Calculated properties

Crystal & Symmetry & Functional & Cell volume per atom [Å3/atom] \\
\hline
NiW & P4/mmm & DFT (PBEsol) & 13.0 \\